{"compound": "HfNb₂AlC₄", "space_group": "#47", "method": "PBEsol", "V/N [A^3/atom]": 11.0}
{"compound": "Sr₄NiAu", "space_group": "#123", "method": "HSE06", "V/N [A^3/atom]": 36.2}